DFT results

- SiMe2(NMe2)2 adsorbed on fluorinated monoclinic ZrO2(-111), with 18.0 F per nm², coverage 0.75 per nm², intact: RPBE-D3//r²SCAN+rVV10 (remark: not checked against measurements; the surface is metastable, as it has a lower form; a bond of the surface opens) electronic adsorption energy ΔE$_{ads}$, exothermic negative -2.08 eV
- reaction WCl$_{6}$* + SiH$_{3}$* → WCl$_{5}$* + SiH$_{3}$Cl* on the Si-terminated tetragonal WSi$_{2}$(112) surface: optB88-vdW//rev-vdW-DF2 (remark: this method puts whole depositions too far uphill) reaction energy E$_{rxn}$, non-interacting separate adsorbates -0.19 eV